melt-quenched amorphous InGaZnO<sub>4</sub> (quench rate 270 K/ps), In atom (bonded to 5 O; to 6 O without the defect; 2.09 Å from the defect) at an O vacancy holding one H (charge +1; as H on metal; the missing O was bonded to 2 In and 1 Ga; nearest metals Ga at 1.9 Å, In at 2.1 Å, In at 2.5 Å, Ga at 3.5 Å and In at 3.5 Å); r²SCAN (remark: not checked against measurements; a learned potential made the glass; without the cell's charged background, about 0.2 eV higher per unit of positive charge; with the core hole its sign may differ); initial-state In 1s binding-energy shift (relative to its element's mean in the defect-free film) 0.54 eV; initial-state In 1s binding-energy shift (relative to the same atom without the defect) 0.52 eV